Simulation summary

We ran LDA on Cd2ZnSeTeS in Cc (remark: doubtful: it includes the strain energy of another functional's geometry) and found that its energy relative to the composition-weighted average of Cd2ZnSeTe2 and Cd2ZnSeS2 in their Cmc21 forms is 7.402 meV/atom.